Calculations on C on N's site next to Mg on B's site in BN (F-43m) (charge -1, spin 1/2, about C3v symmetry, nucleus: B with 4 N at 1.56 to 1.57 Å, 2.71 Å from the atom with the most spin, mean of 3 alike) with HSE (remark: in a test radical the isotropic part was over 25% off the all-electron value) yield an isotropic hyperfine parameter a for ¹¹B of -0.08 MHz and an axial part b of the boron-11 hyperfine tensor (where A∥ = a + 2b) of 1.12 MHz.

Calculations on the B_Si–C_N center in sinoite (disilicon dinitride oxide) (charge -1, spin 1/2, about C1 symmetry, nucleus: B with 1 O at 1.49 Å, 2 N at 1.60 Å and 1 C at 1.63 Å, part of the defect, 1.63 Å from the atom with the most spin) with r2SCAN on HSE06 geometries (remark: in a test radical the isotropic part was over 25% off the all-electron value) yield an isotropic hyperfine parameter a for ¹¹B of -25.9 MHz and an axial part b of the boron-11 hyperfine tensor (where A∥ = a + 2b) of 1.40 MHz.

With PBEsol on HSE06 geometries, we obtain for B on Si's site next to Mg on Si's site in 4H-SiC (P63mc) (4H polytype, charge +1, spin 1, on the quasi-cubic site of Si and the quasi-cubic site of Si, about C1 symmetry, nucleus: B with 4 C at 1.62 to 1.82 Å, part of the defect, 3.62 Å from the atom with the most spin) an isotropic hyperfine parameter a for ¹¹B of -0.47 MHz, an axial part b of the boron-11 hyperfine tensor (where A∥ = a + 2b) of 0.04 MHz, a nuclear quadrupole coupling constant of ¹¹B of 1.91 MHz and a Voronoi atomic spin population ρ of 0.003 electrons.

Calculations on the B_Si–Ge_Si center in β-trisilicon tetranitride (P6₃/m, hexagonal) (charge 0, spin 1/2, about Cs symmetry, nucleus: B with 4 N at 1.58 to 1.69 Å, part of the defect, 1.69 Å from the atom with the most spin) with DD-PBE0 on HSE06 geometries yield an isotropic hyperfine parameter a for ¹¹B of -14.8 MHz, an axial part b of the boron-11 hyperfine tensor (where A∥ = a + 2b) of 1.82 MHz, a nuclear quadrupole coupling constant of ¹¹B of 1.05 MHz and a Voronoi atomic spin population ρ of -0.012 electrons.

Calculations on the B_Mg–B_Mg center in magnesia (MgO) (charge +1, spin 1/2, about C2 symmetry, nucleus: B with 3 O at 1.43 to 1.49 Å, 1 B at 1.82 Å and 3 Mg at 2.43 to 2.44 Å, part of the defect and with the most spin, mean of 2 alike) with r2SCAN on HSE06 geometries (remark: this charge is never the stable one; in a test radical the isotropic part was over 25% off the all-electron value) yield an isotropic hyperfine parameter a for ¹¹B of 193 MHz and an axial part b of the boron-11 hyperfine tensor (where A∥ = a + 2b) of 28.9 MHz.

With r2SCAN on HSE06 geometries, we obtain for the B_Al–Zr_Al center in aluminium nitride (AlN) (charge -1, spin 1, about Cs symmetry, nucleus: B with 3 N at 1.45 to 1.54 Å, part of the defect, 2.98 Å from the atom with the most spin) (remark: sensitive to the k-mesh; in a test radical the isotropic part was over 25% off the all-electron value) an isotropic hyperfine parameter a for ¹¹B of 24.3 MHz and an axial part b of the boron-11 hyperfine tensor (where A∥ = a + 2b) of 1.60 MHz.